Sc₃ThZrCN₄ (100) (#11)
functional: r²SCAN
surface energy: 0.7 J/m2

La₂SnOS₄ (#55)
functional: r2SCAN+rVV10
volume: 20 Å³/atom

La₁₇ScZn₁₇GeSi₁₈ (#25)
functional: r²SCAN
energy of formation: -0.7 eV/atom

chalcopyrite BeSiP₂
functional: r²SCAN
density: 2.46 g/cm³
energy above competing phases: -153 meV/atom
cohesive energy: 4.26 eV/atom

La₃ScO (#221)
functional: r2SCAN+rVV10
energy of formation: -1.3 eV/atom

HfAuGa2 (P4/mmm)
functional: r²SCAN
density: 12.50 g/cm³
energy above competing phases: 16 meV/atom
cohesive energy: 4.33 eV/atom
states at Fermi level: 0.32 per eV per atom

Ti₄Ta₂PbC₄Sb₃ (0001) (#164)
functional: r²SCAN
remark: on (0001), O next to Sb, H to Pb
barrier to splitting gaseous H2O in r2SCAN: 2.67 eV
barrier to splitting adsorbed H2O in r2SCAN: 2.79 eV
transition-state energy for splitting H2O in r2SCAN: 2.67 eV
energy of H2O's fragments side by side in r2SCAN: 2.42 eV

La32RuTe23 (I-4)
functional: r2SCAN+rVV10
volume: 31 Å³/atom